First-principles data

tetragonal In₄Ni₂Mn (P4/mmm, #123) by r2SCAN+DMFT at 600 K with a fixed double counting => relative change in ρ at one-tenth of the assumed scattering rate 14 %, thermoelectric power factor S²σ of the paramagnetic phase at 600 K from DMFT 0.1 μW/(cm K²), electronic contribution to the thermal conductivity of the paramagnetic phase at 600 K (DMFT) 13.7 W m⁻¹ K⁻¹
monoclinic ZrNa₂S₃ (C2/m, #12) by strained cells' stresses (r2SCAN+rVV10) => P-wave modulus M as provided to AMSET 94 GPa
orthorhombic Zn₂SrO₃ (Cmc2₁, #36), temperature: 300 by Boltzmann equation in r2SCAN => isotropic average of the lattice thermal conductivity tensor at 300 K (Boltzmann transport, r2SCAN meta-GGA) 4.44 W m⁻¹ K⁻¹, smallest principal value of the lattice thermal conductivity tensor at 300 K calculated with the r²SCAN functional 3.50 W m⁻¹ K⁻¹, anisotropy factor κ_lat(max)/κ_lat(min) at T = 300 K from the BTE with the r2SCAN meta-GGA 1.51, mean relative phonon linewidth at 300 K (BTE, r2SCAN) 2.36 %, fraction of the phonon thermal conductivity carried by interband tunneling at 300 K (r2SCAN BTE) 5.74 %
niningerite (magnesium sulfide), gap: G0W0, wavelength: 589, thickness: 500 by r2SCAN with independent particles and G0W0's gap, where absorption reaches 1 per μm (remark: by direct transitions alone, 0.91 eV above the indirect gap) => photon energy at which the absorption coefficient reaches 1 μm⁻¹ 5.67 eV